DFT results

r2SCAN+U predicts that a neutral oxygen vacancy (VO) in bismuth nickel manganese oxide Bi2NiMnO6 (P2_1/c) (O-rich chemical potentials) has a formation enthalpy of 2.87 eV.
r2SCAN+rVV10 predicts that a neutral Cd vacancy in Cd3BeTe4 (I-42m) (Cd-rich) has a formation enthalpy of 2.74 eV.